Calculated properties

MgHfCu2 (P4/mmm) by r2SCAN meta-GGA -> colour parameter L* 77, colour parameter a* 6, CIELAB b* (+ yellow, − blue) 7, CIELAB chroma C* 10
hexagonal SnNiDy (P6̄2m) by r2SCAN meta-GGA -> colour parameter L* 75, colour parameter a* 7, CIELAB b* (+ yellow, − blue) 4, CIELAB chroma C* 8
Zr3Mn2Al (P4/mmm) by r2SCAN meta-GGA -> colour parameter L* 81, colour parameter a* -1, CIELAB b* (+ yellow, − blue) 8, CIELAB chroma C* 8
orthorhombic Ag₁₀Pd₂Ba (Fmmm) by r2SCAN meta-GGA -> colour parameter L* 83, colour parameter a* 2, CIELAB b* (+ yellow, − blue) 10, CIELAB chroma C* 10
tetragonal GaNiFeV (I4̄m2) by r2SCAN meta-GGA -> colour parameter L* 80, colour parameter a* 0.00, CIELAB b* (+ yellow, − blue) -2, CIELAB chroma C* 2
tetragonal GaYBa (P4/nmm) by r2SCAN meta-GGA -> colour parameter L* 77, colour parameter a* -1, CIELAB b* (+ yellow, − blue) 1, CIELAB chroma C* 2
orthorhombic Pd₂Sc₂Ge₃ (Cmcm) by r2SCAN meta-GGA -> colour parameter L* 76, colour parameter a* 0.00, CIELAB b* (+ yellow, − blue) 0.00, CIELAB chroma C* 0.00
monoclinic HgCu₂GeTeSe₃ (Cm) by r2SCAN+rVV10 -> colour parameter L* 62, colour parameter a* 1, CIELAB b* (+ yellow, − blue) 0.00, CIELAB chroma C* 1